C2/m TaAs2(10-1) on Pnma SrCaSn(001); r2SCAN+rVV10 with HSE06 band edges (remark: this method failed a lab check: a barrier's change between two metals on one substrate); electron barrier: 0.603 eV; hole barrier: 0.0165 eV